Simulation summary

HSE06 gives an orthorhombic strontium indium phosphide Sr$_5$In$_2$P$_6$(100) slab in Pbam, No. 55 (outermost layer Sr, subsurface P and P, from the bulk band edges) an electron affinity χ of 2.97 eV.
HSE06 predicts that a trigonal Ca3 S2 Se1(10$\bar{1}$2) slab in P$\bar{3}$m1, No. 164 (outermost layer Ca3 S2 Se1, subsurface Ca3 S2 Se1, from the bulk band edges) has an electron affinity χ of 2.09 eV.
r²SCAN predicts that a cubic calcium copper oxide CaCu$_3$O$_4$(111) slab in Pm$\bar{3}$n, No. 223 (outermost layer Ca, subsurface Cu$_3$O$_4$, from the bulk band edges) has an electron affinity χ of 3.26 eV.
r2SCAN+U predicts that a double perovskite Ba$_2$MnMoO$_6$(100) slab (outermost layer half a layer of Ba, subsurface O, from the bulk band edges) has an electron affinity χ of 1.28 eV.
HSE06 gives a 2H-AgGaO$_2$(21$\bar{3}$0) slab in P6$_3$/mmc, No. 194 (outermost layer AgO$_2$, subsurface 2 Ga, from the bulk band edges) an electron affinity χ of 3.98 eV.
r²SCAN predicts that an orthorhombic Bi2 O2 S1(110) slab in Pnnm, No. 58 (outermost layer Bi, subsurface O, from the bulk band edges) has an electron affinity χ of 3.50 eV.
HSE06 gives a monoclinic Ce1 K3 P2 S8(010) slab in P2$_1$/c, No. 14 (outermost layer K, subsurface K and S, from the bulk band edges) an electron affinity χ of 1.55 eV.
HSE06 gives an orthorhombic cesium lithium gallium oxide Cs$_2$Li$_3$GaO$_4$(010) slab in Ibam, No. 72 (outermost layer Li, subsurface Cs, from the bulk band edges) an electron affinity χ of -1.99 eV.
HSE06 gives the (100) surface of LaYS3 in P21/m (ending in S over Y (out of YS), S (out of YS) and LaS, from the bulk band edges) an electron affinity χ of 4.27 eV.
HSE06 predicts that a monoclinic calcium titanium fluoride CaTi$_2$F$_{10}$(001) slab in C2, No. 5 (outermost layer half a layer of F, subsurface F and TiF, from the bulk band edges) has an electron affinity χ of 5.14 eV.
HSE06 gives the (01-18) surface of ZnInAsTe in R3m (ending in ZnTe over InAs, from the bulk band edges) an electron affinity χ of 4.57 eV.
r2SCAN+rVV10 gives an ottemannite Sn$_2$S$_3$(101) slab (outermost layer Sn, subsurface half a layer of S and 2 S, from the bulk band edges) an electron affinity χ of 4.05 eV. Experimentally, Sn2S3 (Pnma) has an electron affinity of 3.56 eV (single crystal, 300 K, XPS and IPES).